DFT results

Q: What does HSE06 give for Zr2N in I41/amd (+4.5% biaxial strain in the (001) plane)?
A: The DOS within ~0.2 eV of EF is 0.421 states/eV per atom, the E_strained − E_unstrained is 68.61 meV per atom and the average in-plane stress (σxx + σyy)/2 (tensile > 0) is 13.34 GPa.

Q: What does LDA give for Ti₃Rh₂NiGaAl₂ in Amm2, No. 38?
A: The DOS within ~0.2 eV of EF is 0.511 states/eV per atom.